Computed values

PBEsol+D3 run on titanite-type CaGe2O5 (space group #15), substitutional arsenic on the germanium site (As_Ge) (6-fold site), on 1 of 8 sublattice sites finished: calculated widest gap near the Fermi level = 1.753 eV, calculated gap between filled and empty levels = 0.000 eV